ωB97M(2) with measured sublimation enthalpies and rev-vdW-DF2's formation energy of the solid gives the reaction 3 Ir(acac)3(g) + 5 SiH3CH3(g) → Ir3Si5(s) + 9 CH3CHCH2(g) + 9 CH2CO(g) + 1/4 C2H4(g) + 9/2 CO2(g) + 10 H2(g) (acac: acetylacetonate) (remark: the same calculation in ωB97M-V missed its lab check) a reaction enthalpy at 298 K of 11.29 eV.
ωB97M-V//r2SCAN+rVV10 predicts that the reaction Hf(NMe2)4 → HfC8H24N4(H)* (in which the surface's O-H bond parts, with what it took from the surface in brackets; Hf(NMe2)4 = tetrakis(dimethylamido)hafnium) at a full inhibitor layer of ethanethiol (bound by EtSH + OH* → C2H5S* + H2O; 3.3 per nm²) on amorphous HfO₂ film surface with an areal OH density of 6.7/nm² (in-plane cell area 1.19 nm²) (remark: not checked against measurements; an unconfirmed saddle; one patch of a glass that a learned potential made) has a transition-state energy relative to the separated reactants of -0.75 eV, a transition-state energy relative to the adsorbed state of 0.24 eV and a shift of the transition-state energy by the inhibitor, inhibited less uninhibited surface, each at its best site of 1.89 eV.